Computed values

Within HSE, the Al_Hf–Al_Hf complex in m-hafnia (total magnetic moment 1 μB for q = +1 and 0 μB for q = 0) (remark: the same atoms are lower as another defect; such energies were too low in their lab check) is found to have a vertical emission energy for recombination of a conduction band electron with the defect in charge state +1 of 3.32 eV.

The Mg_Si–P_Si complex in α-quartz silicon dioxide (#154) (total spin moment of 0 μB in the +1 charge state and 1 μB in the 0 charge state, with a metastable structure in the 0 charge state) was studied in HISS (remark: it has rearranged away from the named sites; a lower electronic state was found; such values missed their lab check), where its vertical emission energy for recombination of a conduction band electron with the defect in charge state +1 equals 1.00 eV and its vertical photoionisation energy for hole release from charge state +1 equals 7.97 eV.

A vacancy of Al next to a vacancy of N in wurtzite AlN (P63mc) (net spin 1 μB at charge +1 and 0 μB at charge 0, in a metastable form at charge 0) was studied in HISS (remark: such values missed their lab check), where its vertical emission energy for recombination of a conduction band electron with the defect in charge state +1 equals 3.47 eV, its vertical optical transition energy for electron ionization at q = 0 equals 5.27 eV, its vertical emission energy for radiative hole capture at charge state 0 equals 1.35 eV and its vertical photoionisation energy for hole release from charge state +1 equals 3.15 eV.

Within DD-r2SCAN, the Vac_Si–H_i complex in beta-silicon nitride (total spin moment of 0 μB in the -1 charge state and 1 μB in the -2 charge state, with a metastable structure in the -2 charge state) (remark: a lower electronic state was found; one charge is never the lowest (negative U); such values missed their lab check) is found to have a vertical emission energy for recombination of a conduction band electron with the defect in charge state -1 of 0.69 eV, a vertical optical transition energy for electron ionization at q = -2 of 6.64 eV, a vertical emission energy for radiative hole capture at charge state -2 of 0.31 eV and a vertical photoionisation energy for hole release from charge state -1 of 6.26 eV.

The point defect Rh_In in zinc-blende indium(III) phosphide (total magnetic moment 0 μB for q = +2 and 1 μB for q = +1) was studied in DD-r2SCAN (remark: such values missed their lab check), where its vertical emission energy for recombination of a conduction band electron with the defect in charge state +2 equals 1.10 eV, its vertical optical transition energy for electron ionization at q = +1 equals 1.45 eV and its vertical photoionisation energy for hole release from charge state +2 equals 0.38 eV.

A vacancy of O next to a vacancy of O in HfZrO4 (Pc) (on the O site with 2 Hf + 1 Zr neighbours at a mean 2.11 Å and the O site with 2 Hf + 2 Zr neighbours at a mean 2.19 Å, net spin 1 μB at charge +3 and 0 μB at charge +2, in a metastable form at charge +3) was studied in DD-r2SCAN (remark: one charge is never the lowest (negative U); the pair isn't bound at some charges; the host also self-traps holes; such values missed their lab check), where its vertical emission energy for radiative hole capture at charge state +2 equals 2.96 eV and its vertical photoionisation energy for hole release from charge state +3 equals 4.97 eV.

Within HISS, the As_Ga–Vac_Ga complex in zinc-blende gallium(III) arsenide (#216) (total magnetic moment 2 μB for q = +1 and 1 μB for q = 0) (remark: the same atoms are lower as another defect; the spin is unsure; such values missed their lab check) is found to have a vertical emission energy for recombination of a conduction band electron with the defect in charge state +1 of 1.16 eV, a vertical optical transition energy for electron ionization at q = 0 of 1.66 eV, a vertical emission energy for radiative hole capture at charge state 0 of 0.06 eV and a vertical photoionisation energy for hole release from charge state +1 of 0.55 eV.

Within r²SCAN, the point defect Mg_Si in beta-silicon carbide (total magnetic moment 2 μB for q = 0 and 1 μB for q = -1) (remark: such energies were too low in their lab check) is found to have a vertical emission energy for recombination of a conduction band electron with the defect in charge state 0 of 0.96 eV, a vertical optical transition energy for electron ionization at q = -1 of 1.36 eV, a vertical emission energy for radiative hole capture at charge state -1 of 0.36 eV and a vertical photoionisation energy for hole release from charge state 0 of 0.77 eV.